r2SCAN gives a chlorine-on-selenium substitution (Cl$_{\mathrm{Se}}$) in 2H-WSe$_{2}$ (2H polytype, at the measured lattice, charge +1, C3v symmetry) a mean Cl–W distance (defect Cl to 3 W neighbours) of 2.466 angstrom and a net μ$_{spin}$ of 0 μ_B.